Calculated properties

Calculations on cubic Al$_2$MgO$_4$ [Fd$\bar{3}$m] (temperature: 300) with Boltzmann equation in PET-OMat, on a structure that the potential relaxed and DFT didn't yield an orientationally averaged κ$_{ph}$ at room temperature from the BTE with MLIP force constants of 29.14 W m⁻¹ K⁻¹, a κ$_{ph}$ at room temperature along the most thermally conductive direction, from the BTE using a machine learning potential (MLP) of 29.14 W m⁻¹ K⁻¹, a lattice thermal conductivity along the least conductive direction at room temperature (BTE, machine-learned potential) of 29.14 W m⁻¹ K⁻¹, a ratio of largest to smallest principal lattice thermal conductivity at room temperature from the phonon Boltzmann equation with a machine-learnt potential of 1.00, an average isotopically pure lattice thermal conductivity at room temperature (BTE, machine-learning potential) of 29.50 W m⁻¹ K⁻¹ and a MLIP-BTE average phonon linewidth normalized by frequency at room temperature of 0.91 %. When it is measured, the thermal conductivity is 15 W/(m K) (ceramic).

Calculations on Y3Zr2N4 [P-3m1] (wavelength: 633, thickness: 10) with PBEsol, from the optical spectrum yield a plasma frequency ω$_p$ of the free electrons of 2.86 eV.

With HSE06 (with r²SCAN's spin-orbit coupling added), we obtain for Al2SiTe [I-42d] (gap: HSE06, wavelength: 1550, thickness: 500) a calculated band-gap energy (incl. SOC) of 1.47 eV and a calculated direct–fundamental bandgap difference ΔE$_g$ with spin-orbit coupling (SOC) of 0.00 eV.

With r2SCAN, we obtain for Nb6MoRu [I4/mmm] a r2SCAN electron-phonon resistivity at room temperature in the lowest-resistivity direction, including any SOC correction of 6.94 μΩ cm.

With r2SCAN, we obtain for ZnBeSi2N4 [Pc] a net magnetization of 0.00 μB per atom.

Calculations on double perovskite ScSr$_2$SbO$_6$ [P2$_1$/c] with HSE06 yield an E$_{form}$ of -2.78 eV atom⁻¹.

With HSE06, we obtain for rhombohedral TaLi$_6$KO$_6$ [R$\bar{3}$m] a net magnetization of 0.00 μB per atom.

Calculations on monoclinic Ni$_3$Li$_2$F$_8$ [C2/m] with r2SCAN yield a D$_{calc}$ of 3.94 g cm⁻³, an energy above the lowest-energy combination of other phases of 41 meV per atom and a cohesive energy of the solid of 4.35 eV atom⁻¹.

With strained cells' levels (r²SCAN, without spin-orbit coupling), we obtain for orthorhombic Hg$_2$MgSe$_3$ [Imm2] a deformation potential Ξ of the conduction band of 3.7 eV.

With r²SCAN, from the Fermi surface, we obtain for BiCo2O6 [P-31m] an average plasma frequency of 2.09 eV.

Calculations on Ba3SrNb2O9 [P-3m1] with r2SCAN (remark: without LO-TO splitting) yield a highest-frequency Γ mode without LO–TO splitting of 829 cm-1.

With r2SCAN, we obtain for rhombohedral YOF [R-3m] a κ$_{ph}$,a (300 K, r2SCAN BTE) of 8.46 W m⁻¹ K⁻¹, a r2SCAN lattice thermal conductivity κ$_L$ in the b direction at room temperature from the phonon Boltzmann equation of 8.46 W m⁻¹ K⁻¹, a κ$_L$ along c at room temperature (r2SCAN-BTE) of 5.85 W m⁻¹ K⁻¹, a phonon mean free path at 50% cumulative lattice thermal conductivity at room temperature (BTE, r2SCAN) of 20.3 nm, a Tr(κ$_L$)/3 of the isotopically pure material at room temperature (BTE, r2SCAN functional) of 7.59 W m⁻¹ K⁻¹ and a fractional four-phonon contribution to the inverse lifetime of heat-carrying phonons at room temperature from Boltzmann transport theory at the r2SCAN level of 5.5 %.

With r²SCAN+rVV10, we obtain for trigonal IrAgK$_2$Br$_6$ [P$\bar{3}$m1] a calculated E$_g$ of 1.71 eV.

With r²SCANh, we obtain for Ba(IO3)2 [C2/c] a net magnetization of 0.00 μB per atom.

With HSE06, we obtain for GeTa2O6 [C2/c] an E$_{form}$ of -2.54 eV atom⁻¹.

Calculations on a (001) slab of tetragonal Rh$_2$MgSc$_3$ [P4/mmm] with r2SCAN yield an E$_{surf}$ of 0.99 J/m².